First-principles data

Q: What does RPBE//r²SCAN+rVV10 give for the etch step (*O)2SiF(OH) + HF(g) + HF(g) → (*O)SiF2(OH) + *OH + HF(g) (HF breaking the Si-O back bond, with a second HF as the proton's relay) on amorphous SiO2 with 4.1 OH per nm² (at a site where one Si atom starts bonded to F at 1.59, O at 1.59, O at 1.61, O at 1.63 Å, 1.45 nm² cell) (remark: r2SCAN+rVV10 missed its lab check on barriers; one patch of a glass that a learned potential made; one site of one small amorphous model; the reference surface relaxed to a lower form; the surface is metastable, as it has a lower form)?
A: The intrinsic barrier from the adsorbed state is 1.05 eV, the E_TS − E_separated reactants is 0.68 eV and the transition-state energy relative to the adsorbed products is 0.94 eV.

Q: What does HSE06-D3(BJ)//r²SCAN+rVV10 give for the reaction Zr(NMe2)4 → ZrC8H24N4* (in which the surface's N-Si bond parts; Zr(NMe2)4 = tetrakis(dimethylamido)zirconium) on NH2/NH-terminated amorphous Si3N4 (4.3 NH2/nm², 4.3 NH/nm²) (slab cell with a surface area of 1.16 nm²) (remark: r2SCAN+rVV10 missed its lab check on barriers; its edge-sharing tetrahedra may be unusually reactive; one patch of a glass that a learned potential made; the slab has a lower form)?
A: The transition-state energy relative to the adsorbed state is 1.29 eV and the energy of the transition state with respect to the separated reactants is -0.02 eV.

Task: estimate the HSE06-D3(BJ)//r²SCAN+rVV10 result for the reaction BCl3(g) → BCl2* + Cl* (dissociative adsorption; BCl2 goes to the Si rest atom and Cl to the Si adatom) at an adatom and the nearest rest atom (bare Si and bare Si) on clean Si(111)-2×2 with adatoms (lateral cell size 1.54 nm²) (remark: r2SCAN+rVV10 missed its lab check on barriers).
Answer: barrier height ΔE‡ referenced to the adsorbed reactant state 0.22 eV, barrier height measured from the separated reactants -1.34 eV and reverse barrier 0.99 eV

Task: estimate the RPBE//r²SCAN+rVV10 result for the reaction SiH2* → SiH* + H* (decomposition of an adsorbed fragment; the group's H moves to a surface Si atom that is bonded to its site) bridging neighbouring atoms of two dimers in one row (Ge and Ge) on otherwise bare Si(001)-(2×1) (lateral cell area of 2.36 nm²) (remark: r2SCAN+rVV10 missed its lab check on barriers; a state with two lone dangling bonds may have a lower, spin-polarized form).
Answer: E_a 0.79 eV and reverse barrier 0.82 eV